Within DFT (r2SCAN), the (100) V2MnRu surface (No. 123) (outermost layer a half layer of V, subsurface MnRu) is found to have a moment within spheres of topmost atoms (V) of 2.17 μB and a moment within spheres of topmost atoms (Ru) of 0.77 μB.
Within DFT (r2SCAN), the (001) Sr2Ag2NiO2Se2 surface (No. 139) (outermost layer a half layer of Ag, subsurface Se) is found to have a moment within spheres of topmost atoms (Ni) of 1.50 μB.
Within r2SCAN+U, the (100) surface of NiSb2O6 (P42/mnm) (ending in 3 O over NiSb2) is found to have a moment within spheres of topmost atoms (Ni) of 1.70 μB.
The (100) surface of Sc5Ge2Te2 (Cmce) (ending in Te over 2 Sc) was studied in DFT (r2SCAN), where its moment within spheres of topmost atoms (Sc) equals 0.28 μB.